Calculated properties

Crystal  Space group  Case  experiment  Functional  Remark  me* [m_0]
tetragonal KLaTi₂O₆  P4/mmm  same cell size and shape as KLaHf₂O₆  -  DFT (PBE)  doubtful  0.75
InGaZnO4  R3m  +1.5% biaxial strain in the (0001) plane  unstrained InGaZnO4 (amorphous): electron mass = 0.34 m_e  PBE+D3(BJ)  -  0.17
trigonal SnSi₄C₅  P3m1  -  -  DFT (PBEsol)  -  0.40
HfWO5  Pmc21  -  -  r2SCAN meta-GGA  -  1.86
monoclinic GeHf₃O₈  C2  -  -  WC  -  0.81
tetragonal MgSn₃Cd₂O₆  P4mm  at p = 3 GPa  -  rev-vdW-DF2  -  1.27
Rb3Cl2I  P-6m2  -  -  WC  -  0.39
hexagonal Ca₅ZnO₆  P6̄m2  (0001) plane strained biaxially by +1.5%  -  DFT (PBE)  -  0.49
InScN2  I-42d  -  -  DFT-LDA  -  0.46
BiPb2TaO6  Pmm2  -  -  r2SCAN meta-GGA  -  0.57
OsPSb  Pmn21  -  -  DFT (PBEsol)  -  0.66
W₃S₄Se₂  -  2D sheet  -  DFT (PBEsol)  doubtful  0.33
orthorhombic Bi₃AlO₆  Imm2  -  -  DFT (PBE)  -  0.72
Li2NbBiO6  R3  +2% uniaxial strain along [0001]  -  DFT (PBE)  -  0.63
Pb2SnTiO6  P4/mmm  -  -  DFT (PBEsol)  doubtful  0.71
Sr2PbSnF8  P4mm  -  -  DFT-LDA  -  0.64
orthorhombic strontium hafnium oxide  Imma  (001) plane strained biaxially by +1.5%  -  WC  -  0.55
Li4PCl  R-3m  +2% biaxial strain in the (0001) plane, other dimensions held  -  DFT (PBEsol)  -  0.31
cubic barium titanium oxide  Pm3̄m  under uniaxial strain of +1% in the [110] direction  BaTiO3 (P4mm): electron mass = 6.5 m_e (n-type)  r2SCAN meta-GGA  -  0.62
PbCaTi2O6  I-42m  -  -  DFT (PBE)  doubtful  0.84
monoclinic B₃AlP₄  Cm  -  -  DFT (PBEsol)  -  0.37
β-Ge3N4  P63/m  +2.25% uniaxial strain along [1-100]  -  DFT (PBE)  -  0.20
monoclinic Ge₂STe  Cm  (001) plane strained biaxially by -1%  -  DFT (PBEsol)  doubtful: the gap is so narrow that the bands may be inverted  0.10
trigonal SnPtS₄  P3̄m1  -  -  DFT (PBEsol)  -  0.40